Q: What does r²SCAN give for polar orthorhombic HfO₂ (space group 29) with cation-site Ba at 3.12% and compensating O vacancies on 1.56% of the O sublattice ((111) film, -2% epitaxial strain, one Hf₃₁BaO₆₃ SQS supercell) (remark: not checked against measurements)?
A: The cell length a is 5.222 Å, the b lattice parameter is 4.997 Å and the cell parameter c is 5.050 Å.

Task: estimate the r2SCAN+rVV10 result for wurtzite-structure AlN alloyed with Sc at 33.3% cation-site occupancy, Sc atoms filling entire columns along c (no external stress, supercell composition Al₃₂Sc₁₆N₄₈).
Answer: cell length a 3.259 Å and cell parameter c 5.005 Å